Calculated properties

Crystal & Space group & System & Functional & Remark & Conduction-band effective mass [mₑ] \\
\hline
triclinic LaBrClI & P$\bar{1}$, triclinic & 2/2 SL & GGA-PBEsol & doubtful & 3.55 \\
triclinic Sn$_{2}$SeS & P$\bar{1}$, triclinic & 2/2 SL & rev-vdW-DF2 & - & 0.22 \\
monoclinic BiLuO$_{4}$ & C2/c, monoclinic & - & HSE06 hybrid DFT & doubtful: the cell may not be fully relaxed & 0.32 \\
monoclinic RhAlK$_{2}$SeS$_{3}$ & Cm, monoclinic & 1/1 SL & r2SCAN meta-GGA & - & 0.55 \\
tetragonal CuKC$_{2}$ & P4/mmm, tetragonal & - & GGA-PBEsol & - & 0.53 \\
AlNbO4 & Fd-3m & - & MS2 & - & 1.95 \\
monoclinic Pt$_{2}$Ge$_{2}$TeSe & P2$_{1}$, monoclinic & 2/2 SL & r2SCAN meta-GGA & doubtful: the gap is so narrow that the bands may be inverted & 0.25 \\
trigonal Cs$_{6}$TeSe$_{5}$ & P31m, trigonal & - & WC & doubtful & 0.43 \\